DFT results

Er3Cu4Si4 (Immm) | r2SCAN meta-GGA | density 8.06 g/cm³ | energy above competing phases -6 meV/atom | states at Fermi level 0.20 per eV per atom
delafossite CuGaO2 (R-3m) | HSE06+D3 | net moment 0.0 μB/atom
SrAgAs (P4/nmm) | r²SCAN+rVV10 | energy of formation -0.8 eV/atom
half-Heusler YPtBi | r²SCAN+rVV10 | theoretical band gap 0.0 eV